Calculated properties

| Formula | Symmetry | System | Functional | DOS within ~0.2 eV of E_F [states/eV per atom] | Average Fermi velocity [10⁵ m/s] |
|---|---|---|---|---|---|
| PtNiMo2 | Pmm2, #25 | at 2 GPa | TM | 0.798 | 3.335 |